Calculations on the band of the bend of OH bonded to Hf (mixed with the Hf-O stretch of OH bonded to Hf; torsion of OH bonded to Si; one mode per cell) at the reacting site after the step Hf-O-H* + InMe3 → Hf-O-InMe2* + CH4 (earlier: HfCl4 binds at O-H and loses Cl as HCl, then H2O replaces the grafted group's Cl with OH, releasing HCl (three times)) on α-cristobalite SiO2(101) with 4.9 single silanols per nm² (1.6 nm² cell) with r2SCAN+rVV10 (remark: such values missed their lab check in r2SCAN+rVV10; the product may have lower forms) yield a harmonic vibrational wavenumber ν̃ of 509 cm-1 and a ν̃_harm with H replaced by ²H of 399 cm-1.